With LDA, we obtain for a (110)-oriented surface of MoGeSi (I4mm, tetragonal) (11.4-Å-thick slab) an E_vac − EF of 4.47 eV.
Calculations on a (101̄0)-oriented surface of InAg₃ (P3̄m1, trigonal) (5.2-Å-thick slab) with GGA-PBEsol (remark: doubtful) yield an E_vac − EF of 4.46 eV.
Calculations on a (100)-oriented surface of ZrSiS (P4/nmm, tetragonal) (8.8-Å-thick slab) with MS2 yield an E_vac − EF of 4.55 eV.
With LDA, we obtain for a (010)-oriented surface of ordered Ta₀.₂₅Nb₀.₇₅O₂ (Cmmm, orthorhombic) (10.5-Å-thick slab) an E_vac − EF of 4.18 eV.
Calculations on a (010)-oriented surface of SnSi₂CGe₂ (Imm2, orthorhombic) (5.8-Å-thick slab) with LDA yield an E_vac − EF of 4.94 eV.
With GGA-PBEsol, we obtain for a (100)-oriented surface of FeB-type TiSi (Pnma, orthorhombic) (9.8-Å-thick slab) an E_vac − EF of 3.03 eV.
With LDA, we obtain for a 2D sheet of VSSe (P6₃mc, hexagonal) (3-layer slab) (remark: doubtful) an E_vac − EF of 5.58 eV.
Calculations on a (001)-oriented surface of NbZr (P2₁/m, monoclinic) (17.0-Å-thick slab) with GGA-PBEsol yield an E_vac − EF of 3.44 eV.
Calculations on a film, in (111) orientation, of Ni₃Mn (approx. thickness 8 Å, Pd instead of the outermost Ni) with WC yield an E_vac − EF of 5.16 eV.
With GGA-PBE, we obtain for the (11-20) surface of TaNbN2 (P-6m2) (4.4 Å film) an E_vac − EF of 3.55 eV.
With GGA-PBEsol, we obtain for a (112̄0)-oriented surface of Al₂NP (R3̄m, rhombohedral) (6.3-Å-thick slab) an E_vac − EF of 4.44 eV.
With r²SCAN, we obtain for a (010)-oriented surface of RuGeO₄ (Cmmm, orthorhombic) (6.3-Å-thick slab) an E_vac − EF of 6.34 eV.
Calculations on a (010)-oriented surface of MoW₂Nb (Cmm2, orthorhombic) (4.5-Å-thick slab) with revPBE yield an E_vac − EF of 4.40 eV.
Calculations on a (001)-oriented surface of MoW₂Si₆ (C222, orthorhombic) (13.2-Å-thick slab) with revPBE yield an E_vac − EF of 4.12 eV.
Calculations on the (100) surface of Si3C2Ge (I-4m2) (6.5 Å film) with GGA-PBEsol yield an E_vac − EF of 4.54 eV.
With LDA, we obtain for a (010)-oriented surface of WSiGe (Pmmn, orthorhombic) (16.1-Å-thick slab) an E_vac − EF of 4.71 eV.
Calculations on a film, in (001) orientation, of GaAu (approx. thickness 13 Å, Sn instead of the outermost Ga) with GGA-PBEsol (remark: doubtful) yield an E_vac − EF of 4.38 eV.
With GGA-PBEsol, we obtain for a film, in (110) orientation, of TaC (approx. thickness 8 Å, Zr instead of the outermost Ta) an E_vac − EF of 3.24 eV.
Calculations on the (100) surface of LuNi2B2C (I4/mmm) (6.9 Å film) with r²SCAN yield an E_vac − EF of 4.30 eV.
Calculations on a (010)-oriented surface of Al₃CuPtTi (Amm2, orthorhombic) (5.5-Å-thick slab) with GGA-PBE yield an E_vac − EF of 4.10 eV.
With GGA-PBEsol, we obtain for a film, in (0001) orientation, of Al₃Cu₂ (approx. thickness 10 Å, Ta instead of the outermost Al) an E_vac − EF of 3.79 eV.
Calculations on a (100)-oriented surface of NiPtSi₂ (Pmn2₁, orthorhombic) (5.2-Å-thick slab) with GGA-PBE yield an E_vac − EF of 4.75 eV.
With HSE06, we obtain for the (110) surface of NbBi (I41md) (6.8 Å film) an E_vac − EF of 3.79 eV.
Calculations on the (010) surface of Pt2Mo-type VNi2 (Immm) (3.5 Å film) with GGA-PBEsol yield an E_vac − EF of 4.70 eV.
With GGA-PBEsol, we obtain for the (10-11) surface of Pt2Cu3 (R-3m) (4.6 Å film) an E_vac − EF of 5.24 eV.
With GGA-PBE, we obtain for a (110)-oriented surface of Heusler AlMn₂V (4.1-Å-thick slab) (remark: doubtful) an E_vac − EF of 4.52 eV.
Calculations on a (110)-oriented surface of MoTiSi₄ (F222, orthorhombic) (8.0-Å-thick slab) with LDA yield an E_vac − EF of 4.48 eV.
Calculations on a 2D sheet of MoTaSe₄ (Cm, monoclinic) (2-layer slab) with optB88-vdW yield an E_vac − EF of 5.62 eV.
Experiment gives NiSi2 (Fm-3m) a work function of 5.03 eV. Calculations on a (110)-oriented surface of NiSi₂ (Fm3̄m, cubic) (7.7-Å-thick slab) with GGA-PBE yield an E_vac − EF of 4.61 eV.
Calculations on the (110) surface of TiVC2 (P4/mmm) (8.4 Å film) with GGA-PBE yield an E_vac − EF of 4.09 eV.
Calculations on a (100)-oriented surface of In₄CuAg (I422, tetragonal) (10.2-Å-thick slab) with PBE+D3(BJ) yield an E_vac − EF of 3.91 eV.
Calculations on the (111) surface of TiGa3 (Pm-3m) (9.1 Å film) with GGA-PBEsol yield an E_vac − EF of 4.35 eV.